First-principles data

r2SCAN+rVV10 gives atomic F on hydroxylated m-ZrO2(-111) (4.5 bridging OH/nm²) (areal density of adsorbates: 0.75 nm⁻²) (remark: a bond of the surface opens) a shortest F(adsorbate)-Zr(surface) bond length of 2.00 Å and a length of the shortest O-H···F H-bond, measured from the surface H atom to the acceptor of 1.81 Å.